Simulation summary

[GGA-PBEsol] LaSb2NiO6 (space group #146), at 7.5 GPa: unit-cell parameter a = 5.660 angstrom, cell length c = 13.58 angstrom, volumetric mass density = 7.102 g cm⁻³, mean distance to the closest neighbouring atom = 2.110 angstrom, mean distance d_avg of the 6 nearest atoms from the Ni site = 2.082 angstrom
[GGA-PBEsol] WMo2 (space group Fmmm), -1% uniaxial strain along [001]: unit-cell parameter a = 3.145 angstrom, b-axis length = 4.458 angstrom, cell length c = 13.20 angstrom, volumetric mass density = 13.48 g cm⁻³, mean distance to the closest neighbouring atom = 2.701 angstrom, distance from tungsten to the closest atom in its first coordination shell = 2.708 angstrom
[r2SCAN meta-GGA] WRbN2F (space group #123): unit-cell parameter a = 3.959 angstrom, cell length c = 4.383 angstrom, volumetric mass density = 7.648 g cm⁻³, mean distance to the closest neighbouring atom = 2.186 angstrom
[GGA-PBE] intermetallic MnFe4Pt2Ni3 (space group #6): unit-cell parameter a = 6.357 angstrom, b-axis length = 2.666 angstrom, cell length c = 7.719 angstrom, volumetric mass density = 11.09 g cm⁻³, mean distance to the closest neighbouring atom = 2.526 angstrom, β (conventional cell) = 104.8 °